| Formula | Space group | System | Method | Average volume per atom [Å³/atom] |
|---|---|---|---|---|
| Ba2GaNbO6 | Fm-3m | - | MACE-MPA-0+D3(BJ) (machine-learned potential) | 13.3 |
| CsK2AsO4 | I-42m | -1% uniaxial strain along [110] | hybrid DFT (HSE06) | 20.6 |